{"compound": "SrGe2I6", "system": "neutral I vacancy (next to 3 Ge) in a sheet, 27-atom cell", "method": "GAM", "ionization potential [eV]": 4.35}
{"compound": "NiCo3Ir", "space_group": "R3m, no. 160", "system": "(11-20) surface, 3.8 Å thick film", "method": "BEEF-vdW", "total magnetic moment per atom [μB per atom]": 1.25}